## Ti$_2$FeIr$_2$PdZn$_2$ (#115)
DFT-PBEsol results
bulk modulus: 220 GPa

## TaZrSe$_2$ (#194)
DFT-r2SCAN results
bulk modulus: 98 GPa